Simulation summary

| compound | symmetry | functional | formation energy from the elements [eV per atom] |
|---|---|---|---|
| Cs$_{3}$Mn$_{2}$As$_{2}$F$_{13}$ | C2/m | r2SCAN+U | -2.73 |